[PBEsol + Boltzmann transport with a constant relaxation time] Nb3Ir (Pm-3n), r2SCAN structure (remark: the same calculation in r2SCAN missed its lab check on Hall coefficients for a constant mean free path; the mean Hall coefficient's sign depends on the scattering that is assumed): ordinary weak-field Hall coefficient at 295 K (negative if electron-like) = -0.284 ×10⁻¹⁰ m³/C
[r²SCAN+SOC + Boltzmann transport with a constant mean free path] LaRuSi3 (I4mm), r2SCAN structure (remark: the same calculation in r2SCAN missed its lab check): ordinary weak-field Hall coefficient at 295 K (negative if electron-like) (field along a) = 1.20 ×10⁻¹⁰ m³/C, ordinary weak-field Hall coefficient at 295 K (negative if electron-like) (field along c) = 1.68 ×10⁻¹⁰ m³/C, ordinary weak-field Hall coefficient at 295 K (negative if electron-like) (averaged over directions) = 1.36 ×10⁻¹⁰ m³/C
[LAK + Boltzmann transport with a constant relaxation time] φ-AgIn2 (I4/mcm), r2SCAN structure (remark: the same calculation in r2SCAN missed its lab check on Hall coefficients for a constant mean free path; the mean Hall coefficient's sign depends on the scattering that is assumed): ordinary weak-field Hall coefficient at 295 K (negative if electron-like) (field along a) = -0.424 ×10⁻¹⁰ m³/C, ordinary weak-field Hall coefficient at 295 K (negative if electron-like) (field along c) = -1.21 ×10⁻¹⁰ m³/C, ordinary weak-field Hall coefficient at 295 K (negative if electron-like) (averaged over directions) = -0.685 ×10⁻¹⁰ m³/C
[LAK + Boltzmann transport with a constant relaxation time] CsCl-type LuHg (Pm-3m), r2SCAN structure (remark: the same calculation in r2SCAN missed its lab check on Hall coefficients for a constant mean free path): ordinary weak-field Hall coefficient at 295 K (negative if electron-like) = 0.288 ×10⁻¹⁰ m³/C